formula; system; theory; remark; result
SiO₂(101) (α-cristobalite) with a surface hydroxyl density of 4.9 nm⁻² in the form of single silanols; etch step (*O)3Si(OH) + H2O(g) → (*O)2Si(OH)2 + *OH (H2O breaking the Si-O back bond), 1.63 nm² surface cell; transition-state theory on rev-vdW-DF2//r²SCAN+rVV10; r2SCAN+rVV10 missed its lab check on barriers; "common logarithm of the reaction frequency per free site in s⁻¹ at 25 °C, gas supplied at 1 Torr -14.3; common logarithm of the reaction frequency per free site in s⁻¹ at 250 °C, gas supplied at 1 Torr -7.5; common logarithm of the reaction frequency per free site in s⁻¹ at 600 °C, gas supplied at 1 Torr -3.8; log10 of the rate constant (s⁻¹) from the adsorbed state at 25 °C -13.7; log10 of the rate constant (s⁻¹) from the adsorbed state at 250 °C -2.6; log10 of the rate constant (s⁻¹) from the adsorbed state at 600 °C 3.3"
chlorine-covered silicon (110) surface; "reaction SiH4(g) + Cl* → H* + SiH3Cl(g) (exchange with a surface group; the two bonds swap partners) at a surface Si atom, 1.25 nm² surface cell"; transition-state theory on rev-vdW-DF2//r²SCAN+rVV10; "not checked against measurements; includes the strain of a crowded layer"; "log10 of the number of barrier crossings per second per free site from the gas at 1 Torr, 400 °C -13.4; log10 of the number of barrier crossings per second per free site from the gas at 1 Torr, 600 °C -9.8; log10 of the number of barrier crossings per second per free site from the gas at 1 Torr, 800 °C -7.4; log10 of the number of barrier crossings per second per free site from the gas at 1 Torr, 1000 °C -5.8"